Y<sub>6</sub>GaBi<sub>2</sub> (P-62m), neutral Y vacancy defect (11-fold site), cell size N<sub>atoms</sub> = 27 by DFT-HSE06 -> electronic DOS in a window of about ±0.4 eV centered on the Fermi energy 0.948 states/eV per atom
Cu<sub>3</sub>SbSe<sub>4</sub> (Pmn2<sub>1</sub>), neutral Cu vacancy defect (site 2 of 2), cell size N<sub>atoms</sub> = 32 by DFT-HSE06 -> electronic DOS in a window of about ±0.4 eV centered on the Fermi energy 0.227 states/eV per atom
ordered Hf<sub>0.75</sub>Zr<sub>0.25</sub>C (P4/mmm) by OFR2 -> electronic DOS in a window of about ±0.4 eV centered on the Fermi energy 0.140 states/eV per atom
VW3N4 (Pmm2), neutral C interstitial, 32-atom cell by DFT-HSE06 -> electronic DOS in a window of about ±0.4 eV centered on the Fermi energy 0.332 states/eV per atom
Hf<sub>2</sub>TiNbSi<sub>8</sub> (C222), neutral Hf antisite on the Si site (next to 3 Hf, 1 Nb, 9 Si and 1 Ti), cell size N<sub>atoms</sub> = 36 by r2SCAN+SOC -> electronic DOS in a window of about ±0.4 eV centered on the Fermi energy 0.321 states/eV per atom
Mg<sub>7</sub>AgSi<sub>4</sub> (Cm), distant pair by HSEsol -> electronic DOS in a window of about ±0.4 eV centered on the Fermi energy 0.216 states/eV per atom
Ta<sub>2</sub>V<sub>2</sub>C<sub>3</sub> (P-1) by TM -> electronic DOS in a window of about ±0.4 eV centered on the Fermi energy 0.487 states/eV per atom
Mg<sub>4</sub>Ag<sub>3</sub>Ga (P4/mmm), In-for-Mg substitution (8-fold site), on 1 of 16 sublattice sites by DFT-PBEsol (remark: doubtful) -> electronic DOS in a window of about ±0.4 eV centered on the Fermi energy 0.324 states/eV per atom
TiFeO<sub>4</sub> (I-4m2), Co-for-Fe substitution, on 1 of 5 sublattice sites by r2SCAN+rVV10 -> electronic DOS in a window of about ±0.4 eV centered on the Fermi energy 0.149 states/eV per atom, spin polarization near E<sub>F</sub> 62.97 %, total magnetization of the cell 15 μ_B, largest local spin magnetic moment μ<sub>spin</sub> 3.194 μ_B
ZrNbSb (I4/mmm), neutral Sb vacancy defect, cell size N<sub>atoms</sub> = 30 by MGGAC -> electronic DOS in a window of about ±0.4 eV centered on the Fermi energy 0.595 states/eV per atom
ordered SnZnTe<sub>1.75</sub>Se<sub>0.25</sub> (Cm) by DFT (LDA) (remark: doubtful) -> electronic DOS in a window of about ±0.4 eV centered on the Fermi energy 0.118 states/eV per atom
Sr2CaPt7Si2 (C2/m) by DFT (LDA) -> electronic DOS in a window of about ±0.4 eV centered on the Fermi energy 0.351 states/eV per atom